Simulation summary

DFT-r2SCAN gives the hexagonal YPtP(11-20) surface [No. 187] (d_slab = 10.2 Å) an E_vac − EF of 4.07 eV.